Formula & Symmetry & Case & Method & Remark & Result \\
\hline
SrZrO2 & R3m & (11-20) surface, 5.5 Å film & DFT (PBEsol) & - & ionization potential (IP) 2.73 eV \\
Sn$_2$GeSi & P3m1 & neutral Sn vacancy (next to 1 Ge and 3 Sn), 32-atom cell & PBEsol+D3(BJ) & - & DOS near E$_F$ (about ±0.4 eV) 0.272 states/eV per atom \\
MoSi$_7$C$_8$ & R3m & Si-site Ga (site 5 of 7), 14.3% Ga & DFT (r2SCAN) & doubtful: the average over energy may be far from the value at the Fermi level itself, and can even change the other way & DOS near E$_F$ (about ±0.4 eV) 0.104 states/eV per atom \\
TaWC$_2$ & P$\bar{6}$m2 & neutral Ta on the W site, 32-atom cell, from the pure elements & DFT (PBEsol) & - & E$_f$ -1.12 eV \\
Ti3Sn & Pm-3m & neutral Sn vacancy, 32-atom cell, Sn-rich & DFT (r2SCAN) & - & E$_f$ 3.82 eV \\
(001) HT-clinoenstatite magnesium metasilicate surface & - & 7.4 Å film & PET-OMat-S (machine-learned potential) & - & surface energy σ 1.23 J/m² \\
(100) InAl$_2$Sb$_3$ surface & Imm2 & 8.9 Å film & DFT (r2SCAN) & - & average nearest-neighbor distance 2.691 Å; film thickness t from the outermost nuclear positions 7.364 Å; shortest interatomic distance d$_{min}$ 2.652 Å \\
TaNb3N4 & Cm & O substituting for N (next to 6 Nb), 1 in 12 & DFT (PBEsol) & - & ΔE$_{sub}$ -0.87 eV \\